{"compound": "Ca2ZnSnF8", "space_group": "P2/m", "method": "r²SCAN", "K0 [GPa]": 83}
{"compound": "Sr2YBiO6", "space_group": "P21/c", "method": "r²SCAN", "K0 [GPa]": 130}
{"compound": "TiRu5Si4", "space_group": "P4/mmm", "method": "r²SCAN", "K0 [GPa]": 269}
{"compound": "La8As4PSe3", "space_group": "R-3m", "method": "r2SCAN+rVV10", "K0 [GPa]": 75}
{"compound": "AlNbO4", "space_group": "P2/c", "method": "r²SCAN", "K0 [GPa]": 219}
{"compound": "Ni3AuSi6", "space_group": "R-3m", "method": "r²SCAN", "K0 [GPa]": 165}
{"compound": "MnPt2Al4", "space_group": "R-3m", "method": "r²SCAN", "K0 [GPa]": 150}
{"compound": "PdAu2Sn4", "space_group": "R-3m", "method": "r²SCAN", "K0 [GPa]": 85}
{"compound": "Mg2Rh4Pt2B", "space_group": "I4/mmm", "method": "r²SCAN", "K0 [GPa]": 203}
{"compound": "BaRhSnGe2", "space_group": "I4mm", "method": "r²SCAN", "K0 [GPa]": 80}
{"compound": "Rb5SiAs3", "space_group": "Pnma", "method": "r2SCAN+rVV10", "K0 [GPa]": 19}
{"compound": "ZrTiMn11", "space_group": "Cm", "method": "r²SCAN", "K0 [GPa]": 73}
{"compound": "Sc3NbMn8", "space_group": "P1", "method": "r²SCAN", "K0 [GPa]": 68}
{"compound": "ScRu2P2", "space_group": "I4/mmm", "method": "r²SCAN", "K0 [GPa]": 199}
{"compound": "Tm2S3", "space_group": "R-3c", "method": "r²SCAN", "K0 [GPa]": 82}
{"compound": "Nb3Ru3Ir2", "space_group": "Pmmm", "method": "r²SCAN", "K0 [GPa]": 276}
{"compound": "Ba2In2O5", "space_group": "I-42m", "method": "r²SCAN", "K0 [GPa]": 98}
{"compound": "IrPt8", "space_group": "I4/mmm", "method": "r²SCAN", "K0 [GPa]": 270}
{"compound": "MgAgAl3", "space_group": "P21/m", "method": "r²SCAN", "K0 [GPa]": 73}
{"compound": "SrCaB12", "space_group": "P4/mmm", "method": "r²SCAN", "K0 [GPa]": 154}
{"compound": "Cd2Ru2O7", "space_group": "Fd-3m", "method": "r²SCAN", "K0 [GPa]": 181}
{"compound": "GaCrV3Se8", "space_group": "R3m", "method": "r²SCAN", "K0 [GPa]": 61}
{"compound": "BaGa2Te4", "space_group": "Cccm", "method": "r2SCAN+rVV10", "K0 [GPa]": 25}
{"compound": "V2CoIr2CuAl2", "space_group": "P-4m2", "method": "r²SCAN", "K0 [GPa]": 221}